crystal & space group & theory & result \\
\hline
Ag$_2$MgTe$_2$ & P4$_2$/nmc, No. 137 & HSE06 & HSE06 Fermi surface complexity factor for electrons 0.9; HSE06 conduction-band effective mass in the light-mass direction 0.13 m_e; HSE06 electron effective mass along the heaviest direction 0.15 m_e; min[E$_{CB2}$(k) − E$_{CB1}$(k)] for k near the CBM (HSE06) 1.52 eV; assured n-type complexity factor calculated with the HSE06 hybrid functional 0.9; assured electron density-of-states effective mass (HSE06) 0.13 m_e \\
In$_2$SeS$_2$ & R$\bar{3}$m, No. 166 & HSE06 & HSE06 Fermi surface complexity factor for electrons 3.2; HSE06 conduction-band effective mass in the light-mass direction 0.24 m_e; HSE06 electron effective mass along the heaviest direction 0.33 m_e; min[E$_{CB2}$(k) − E$_{CB1}$(k)] for k near the CBM (HSE06) 2.96 eV; assured n-type complexity factor calculated with the HSE06 hybrid functional 3.2; assured electron density-of-states effective mass (HSE06) 0.57 m_e \\
GaGeSe & P-3m1 & HSE06 & HSE06 Fermi surface complexity factor for electrons 0.9; HSE06 conduction-band effective mass in the light-mass direction 0.12 m_e; HSE06 electron effective mass along the heaviest direction 0.12 m_e; min[E$_{CB2}$(k) − E$_{CB1}$(k)] for k near the CBM (HSE06) 0.56 eV; assured n-type complexity factor calculated with the HSE06 hybrid functional 0.9; assured electron density-of-states effective mass (HSE06) 0.11 m_e \\
InGeSe & R$\bar{3}$m, No. 166 & HSE06 & HSE06 Fermi surface complexity factor for electrons 0.9; HSE06 conduction-band effective mass in the light-mass direction 0.08 m_e; HSE06 electron effective mass along the heaviest direction 0.08 m_e; min[E$_{CB2}$(k) − E$_{CB1}$(k)] for k near the CBM (HSE06) 0.87 eV; assured n-type complexity factor calculated with the HSE06 hybrid functional 0.9; assured electron density-of-states effective mass (HSE06) 0.08 m_e \\
Hg2SnSiP4 & I-4 & HSE06 & HSE06 Fermi surface complexity factor for electrons 0.9; HSE06 conduction-band effective mass in the light-mass direction 0.09 m_e; HSE06 electron effective mass along the heaviest direction 0.10 m_e; min[E$_{CB2}$(k) − E$_{CB1}$(k)] for k near the CBM (HSE06) 0.90 eV; assured n-type complexity factor calculated with the HSE06 hybrid functional 0.9; assured electron density-of-states effective mass (HSE06) 0.09 m_e \\
NaBeP & P6$_3$/mmc, No. 194 & HSE06 & HSE06 Fermi surface complexity factor for electrons 8; HSE06 conduction-band effective mass in the light-mass direction 0.52 m_e; HSE06 electron effective mass along the heaviest direction 0.68 m_e; min[E$_{CB2}$(k) − E$_{CB1}$(k)] for k near the CBM (HSE06) 0.41 eV; assured n-type complexity factor calculated with the HSE06 hybrid functional 8; assured electron density-of-states effective mass (HSE06) 2.26 m_e \\
NaBiSe2 & I41/amd & HSE06 & HSE06 Fermi surface complexity factor for electrons 20.5; HSE06 conduction-band effective mass in the light-mass direction 0.07 m_e; HSE06 electron effective mass along the heaviest direction 0.99 m_e; min[E$_{CB2}$(k) − E$_{CB1}$(k)] for k near the CBM (HSE06) 0.30 eV; assured n-type complexity factor calculated with the HSE06 hybrid functional 20.5; assured electron density-of-states effective mass (HSE06) 0.74 m_e \\
GaAl$_2$As$_3$ & P6$_3$mc, No. 186 & HSE06 & HSE06 Fermi surface complexity factor for electrons 1; HSE06 conduction-band effective mass in the light-mass direction 0.10 m_e; HSE06 electron effective mass along the heaviest direction 0.28 m_e; min[E$_{CB2}$(k) − E$_{CB1}$(k)] for k near the CBM (HSE06) 0.10 eV; assured n-type complexity factor calculated with the HSE06 hybrid functional 1; assured electron density-of-states effective mass (HSE06) 0.13 m_e \\
antimonselite (antimony selenide) & - & HSE06 & HSE06 Fermi surface complexity factor for electrons 4.1; HSE06 conduction-band effective mass in the light-mass direction 0.17 m_e; HSE06 electron effective mass along the heaviest direction 2.89 m_e; min[E$_{CB2}$(k) − E$_{CB1}$(k)] for k near the CBM (HSE06) 0.00 eV; assured n-type complexity factor calculated with the HSE06 hybrid functional 4.1; assured electron density-of-states effective mass (HSE06) 0.97 m_e \\
3R beta-indium(III) selenide & - & HSE06 & HSE06 Fermi surface complexity factor for electrons 10.6; HSE06 conduction-band effective mass in the light-mass direction 0.24 m_e; HSE06 electron effective mass along the heaviest direction 8.79 m_e; min[E$_{CB2}$(k) − E$_{CB1}$(k)] for k near the CBM (HSE06) 2.5 eV; assured n-type complexity factor calculated with the HSE06 hybrid functional 10.6; assured electron density-of-states effective mass (HSE06) 1.75 m_e \\
bismuth oxide & Fd$\bar{3}$m, No. 227 & HSE06 & HSE06 Fermi surface complexity factor for electrons 1.9; HSE06 conduction-band effective mass in the light-mass direction 0.61 m_e; HSE06 electron effective mass along the heaviest direction 0.61 m_e; min[E$_{CB2}$(k) − E$_{CB1}$(k)] for k near the CBM (HSE06) 0.00 eV; assured n-type complexity factor calculated with the HSE06 hybrid functional 1.9; assured electron density-of-states effective mass (HSE06) 0.93 m_e \\
PtSiS & P2$_1$3, No. 198 & HSE06 & HSE06 Fermi surface complexity factor for electrons 9.4; HSE06 conduction-band effective mass in the light-mass direction 1.40 m_e; HSE06 electron effective mass along the heaviest direction 1.40 m_e; min[E$_{CB2}$(k) − E$_{CB1}$(k)] for k near the CBM (HSE06) 0.12 eV; assured n-type complexity factor calculated with the HSE06 hybrid functional 9.4; assured electron density-of-states effective mass (HSE06) 6.22 m_e \\
SrCdO2 & R-3m & HSE06 & HSE06 Fermi surface complexity factor for electrons 1.1; HSE06 conduction-band effective mass in the light-mass direction 0.37 m_e; HSE06 electron effective mass along the heaviest direction 0.79 m_e; assured n-type complexity factor calculated with the HSE06 hybrid functional 1.1; assured electron density-of-states effective mass (HSE06) 0.59 m_e; min[E$_{CB2}$(k) − E$_{CB1}$(k)] for k near the CBM (HSE06) 4.44 eV \\
magnesium indium sulfide & R$\bar{3}$m, No. 166 & HSE06 & HSE06 Fermi surface complexity factor for electrons 3.1; HSE06 conduction-band effective mass in the light-mass direction 0.32 m_e; HSE06 electron effective mass along the heaviest direction 0.42 m_e; min[E$_{CB2}$(k) − E$_{CB1}$(k)] for k near the CBM (HSE06) 1.09 eV; assured n-type complexity factor calculated with the HSE06 hybrid functional 3.1; assured electron density-of-states effective mass (HSE06) 0.75 m_e \\
AlSi$_4$C$_4$N & R3m, No. 160 & HSE06 & HSE06 Fermi surface complexity factor for electrons 4.2; HSE06 conduction-band effective mass in the light-mass direction 0.31 m_e; HSE06 electron effective mass along the heaviest direction 9.18 m_e; min[E$_{CB2}$(k) − E$_{CB1}$(k)] for k near the CBM (HSE06) 0.86 eV; assured n-type complexity factor calculated with the HSE06 hybrid functional 4.2; assured electron density-of-states effective mass (HSE06) 1.20 m_e \\
HgGa$_2$Si$_6$S$_2$ & P$\bar{3}$m1, No. 164 & HSE06 & HSE06 Fermi surface complexity factor for electrons 4.4; HSE06 conduction-band effective mass in the light-mass direction 0.30 m_e; HSE06 electron effective mass along the heaviest direction 0.39 m_e; min[E$_{CB2}$(k) − E$_{CB1}$(k)] for k near the CBM (HSE06) 0.04 eV; assured n-type complexity factor calculated with the HSE06 hybrid functional 1; assured electron density-of-states effective mass (HSE06) 0.23 m_e \\
CuSiPS & R3m, No. 160 & HSE06 & HSE06 Fermi surface complexity factor for electrons 8.3; HSE06 conduction-band effective mass in the light-mass direction 0.24 m_e; HSE06 electron effective mass along the heaviest direction 2.07 m_e; min[E$_{CB2}$(k) − E$_{CB1}$(k)] for k near the CBM (HSE06) 0.78 eV; assured n-type complexity factor calculated with the HSE06 hybrid functional 8.3; assured electron density-of-states effective mass (HSE06) 1.41 m_e \\
BeGaAsTe & P3m1, No. 156 & HSE06 & HSE06 Fermi surface complexity factor for electrons 1; HSE06 conduction-band effective mass in the light-mass direction 0.11 m_e; HSE06 electron effective mass along the heaviest direction 0.17 m_e; min[E$_{CB2}$(k) − E$_{CB1}$(k)] for k near the CBM (HSE06) 2.25 eV; assured n-type complexity factor calculated with the HSE06 hybrid functional 1; assured electron density-of-states effective mass (HSE06) 0.12 m_e \\
BeGaNS & P3m1, No. 156 & HSE06 & HSE06 Fermi surface complexity factor for electrons 1; HSE06 conduction-band effective mass in the light-mass direction 0.26 m_e; HSE06 electron effective mass along the heaviest direction 0.52 m_e; min[E$_{CB2}$(k) − E$_{CB1}$(k)] for k near the CBM (HSE06) 1.39 eV; assured n-type complexity factor calculated with the HSE06 hybrid functional 1; assured electron density-of-states effective mass (HSE06) 0.30 m_e \\
In3AsS3 & Cm & HSE06 & HSE06 Fermi surface complexity factor for electrons 1; HSE06 conduction-band effective mass in the light-mass direction 0.14 m_e; HSE06 electron effective mass along the heaviest direction 0.22 m_e; min[E$_{CB2}$(k) − E$_{CB1}$(k)] for k near the CBM (HSE06) 1.05 eV; assured n-type complexity factor calculated with the HSE06 hybrid functional 1; assured electron density-of-states effective mass (HSE06) 0.16 m_e \\
ZnAl$_4$P$_4$S & R3m, No. 160 & HSE06 & HSE06 Fermi surface complexity factor for electrons 3.5; HSE06 conduction-band effective mass in the light-mass direction 0.32 m_e; HSE06 electron effective mass along the heaviest direction 0.53 m_e; min[E$_{CB2}$(k) − E$_{CB1}$(k)] for k near the CBM (HSE06) 0.56 eV; assured n-type complexity factor calculated with the HSE06 hybrid functional 3.5; assured electron density-of-states effective mass (HSE06) 0.85 m_e \\
gallium(III) sulfide & R$\bar{3}$m, No. 166 & HSE06 & HSE06 Fermi surface complexity factor for electrons 3.4; HSE06 conduction-band effective mass in the light-mass direction 0.24 m_e; HSE06 electron effective mass along the heaviest direction 0.31 m_e; assured n-type complexity factor calculated with the HSE06 hybrid functional 3.4; assured electron density-of-states effective mass (HSE06) 0.59 m_e; smallest HSE06 direct gap between the first and second conduction bands near the band edge (up to 5 eV) 3.02 eV \\
ZrTeSe$_2$ & P2$_1$/c, No. 14 & HSE06 & HSE06 Fermi surface complexity factor for electrons 18.7; HSE06 conduction-band effective mass in the light-mass direction 0.10 m_e; HSE06 electron effective mass along the heaviest direction 10.23 m_e; min[E$_{CB2}$(k) − E$_{CB1}$(k)] for k near the CBM (HSE06) 0.00 eV; assured n-type complexity factor calculated with the HSE06 hybrid functional 18.7; assured electron density-of-states effective mass (HSE06) 2.00 m_e \\
InAsSe3 & P3m1 & HSE06 & HSE06 Fermi surface complexity factor for electrons 1.3; HSE06 conduction-band effective mass in the light-mass direction 0.17 m_e; HSE06 electron effective mass along the heaviest direction 0.43 m_e; min[E$_{CB2}$(k) − E$_{CB1}$(k)] for k near the CBM (HSE06) 0.93 eV; assured n-type complexity factor calculated with the HSE06 hybrid functional 1.1; assured electron density-of-states effective mass (HSE06) 0.21 m_e \\